amorphous InGaZnO4 of low density (5.24 g/cm³), O atom (neighbours Ga at 1.75 Å (which has 3 O), Ga at 1.90 Å (4 O), Zn at 1.96 Å (4 O); 2.95 Å from the defect) at an O vacancy (charge +2; the missing O was bonded to 2 In and 1 Ga; nearest metals In at 2.4 Å, Ga at 2.5 Å, In at 2.6 Å, Ga at 3.2 Å and In at 3.4 Å)
functional: r2SCAN
remark: such values missed their lab check; a learned potential made the glass
¹⁷O quadrupolar coupling constant C_Q: -5.22 MHz
η (EFG): 0.74